compound; case; functional; remark; result
amorphous Si₃N₄ with surface densities of 4.3 NH₂ and 4.3 NH per nm²; "reaction N-H* + HfI4 → N-HfI3* + HI at a full inhibitor layer of acetic acid (bound by AcOH + NH2* → C2H3O2* + NH3; 4.3 per nm²), less one molecule per cell,, in-plane cell area 1.16 nm², pressure of the gas 10 Pa"; transition-state theory on ωB97M-V//r2SCAN+rVV10; "not checked against measurements; its edge-sharing tetrahedra may be unusually reactive; one patch of a glass that a learned potential made; the slab has a lower form; with estimated vibrations"; "log10 of the net rate per site in s⁻¹ at 150 °C, ignoring competing reactions -8.5; log10 of the net rate per site in s⁻¹ at 250 °C, ignoring competing reactions -4.3; log10 of the net rate per site in s⁻¹ at 350 °C, ignoring competing reactions -1.5"
amorphous SiO₂ film surface with an areal OH density of 4.1/nm²; reaction O-H* + LaCp3 → O-La(C5H5)2* + CpH (LaCp3 = tris(cyclopentadienyl)lanthanum), in-plane cell area 1.45 nm², pressure of the gas 10 Pa; transition-state theory on optB88-vdW//r2SCAN+rVV10; "r2SCAN+rVV10 missed its lab check on sticking probabilities; one patch of a glass that a learned potential made; the slab has a lower form"; "log10 of the net rate per site in s⁻¹ at 150 °C, ignoring competing reactions 4.1; log10 of the net rate per site in s⁻¹ at 250 °C, ignoring competing reactions 4.1; log10 of the net rate per site in s⁻¹ at 350 °C, ignoring competing reactions 4.1; log10 of the net rate per site in s⁻¹ at 450 °C, ignoring competing reactions 4.0"
amorphous Al₂O₃ film surface with an areal OH density of 7.2/nm²; "reaction O-H* + MoO2Cl2 → O-MoO2Cl* + HCl at a full inhibitor layer of pivalic acid (bound by tBuCOOH + OH* → C5H9O2* + H2O; 3.6 per nm²), in-plane cell area 1.11 nm², pressure of the gas 10 Pa"; transition-state theory on rev-vdW-DF2//r2SCAN+rVV10; "not checked against measurements; a higher saddle may lie on the way; from a constrained structure, not a true saddle; one patch of a glass that a learned potential made; other bonds change too; the slab has a lower form; the true top may be higher; with estimated vibrations"; "log10 of the net rate per site in s⁻¹ at 250 °C, ignoring competing reactions -25.6; log10 of the net rate per site in s⁻¹ at 400 °C, ignoring competing reactions -20.0; log10 of the net rate per site in s⁻¹ at 550 °C, ignoring competing reactions -16.3"
clean (110) surface of tungsten; "reaction Mo(NtBu)2(NMe2)2 → Mo(NtBu)2(NMe2)* + NMe2* (Mo(NtBu)2(NMe2)2 = bis(tert-butylimido)bis(dimethylamido)molybdenum) at a full inhibitor layer of butanal (bound by butanal → C4H7O* + ½ H2; 4.0 per nm²), less one molecule per cell,, in-plane cell area 1.48 nm², pressure of the gas 10 Pa"; transition-state theory on optB88-vdW//r2SCAN+rVV10; "not checked against measurements; the inhibitors move aside, over an unknown barrier; the product can fall back, so it assumes a further step that takes 1 s; with estimated vibrations"; "log10 of the net rate per site in s⁻¹ at 150 °C, ignoring competing reactions -13.7; log10 of the net rate per site in s⁻¹ at 250 °C, ignoring competing reactions -12.6; log10 of the net rate per site in s⁻¹ at 350 °C, ignoring competing reactions -13.5"
clean (0001) surface of ruthenium; "reaction Ru(C6H6)(chd) → C12H13Ru* + H* (by C-H scission; Ru(C6H6)(chd) = (benzene)(1,3-cyclohexadiene)ruthenium) at a full inhibitor layer of acetylacetone (enol) (bound by Hacac → C5H7O2* + ½ H2; 2.5 per nm²), less one molecule per cell,, in-plane cell area 1.57 nm², pressure of the gas 10 Pa"; transition-state theory on rev-vdW-DF2//r2SCAN+rVV10; "not checked against measurements; a spectator ligand has slipped on or left its metal; assumes that the H is carried off; its electronic state is in doubt; with estimated vibrations"; "log10 of the net rate per site in s⁻¹ at 150 °C, ignoring competing reactions -2.5; log10 of the net rate per site in s⁻¹ at 250 °C, ignoring competing reactions -2.3; log10 of the net rate per site in s⁻¹ at 350 °C, ignoring competing reactions -2.1"
clean (111) surface of copper; "reaction [C6H6N]* + SiH2I2 → I* + [C6H6N]SiH2I at a full inhibitor layer of aniline (bound by aniline → C6H6N* + ½ H2; 5.4 per nm²), less one molecule per cell,, in-plane cell area 1.48 nm², pressure of the gas 10 Pa"; transition-state theory on r2SCAN+rVV10; "not checked against measurements; from a constrained structure, not a true saddle; the top may be a constrained point on the way into the layer; with estimated vibrations"; "log10 of the net rate per site in s⁻¹ at 250 °C, ignoring competing reactions -4.3; log10 of the net rate per site in s⁻¹ at 400 °C, ignoring competing reactions -3.1; log10 of the net rate per site in s⁻¹ at 550 °C, ignoring competing reactions -2.3"
amorphous HfO₂ film surface with an areal OH density of 6.7/nm²; "reaction O-H* + Hf(NEtMe)4 → O-Hf(NEtMe)3* + HNEtMe (Hf(NEtMe)4 = tetrakis(ethylmethylamido)hafnium) at a full inhibitor layer of trimethoxy(propyl)silane (bound by Si(nPr)(OMe)3 + H* → SiC5H13O2* + CH4O; 2.5 per nm²), in-plane cell area 1.19 nm², pressure of the gas 10 Pa"; transition-state theory on HSE06-D3(BJ)//r2SCAN+rVV10; "not checked against measurements; from a constrained structure, not a true saddle; one patch of a glass that a learned potential made; the final products' energy is unknown; with estimated vibrations"; "log10 of the net rate per site in s⁻¹ at 150 °C, ignoring competing reactions -46.8; log10 of the net rate per site in s⁻¹ at 250 °C, ignoring competing reactions -39.2; log10 of the net rate per site in s⁻¹ at 350 °C, ignoring competing reactions -34.1"